{"formula": "intermetallic NiPdPt2", "sg": "P4/mmm", "xc": "DFT (r2SCAN)", "L* (CIELAB colour)": 88, "colour parameter a*": 1, "color parameter b*": 5, "C*ab": 5}
{"formula": "Hf4GaP", "sg": "P4/mcc", "xc": "DFT (r2SCAN)", "L* (CIELAB colour)": 76, "colour parameter a*": 1, "color parameter b*": 2, "C*ab": 2}